Compound	Symmetry	Case	Theory	Result
MgIn2P2(10-10) surface	P63/mmc, no. 194	slab thickness = 13.6 Å	PBEsol	density of states within about 0.2 eV of the Fermi level 0.422 states/eV per atom
SrCa5Se6	P-62m, no. 189	-	HSE06	energy of mixing from CaSe and SrSe in the P63/mmc structure 6.401 meV/atom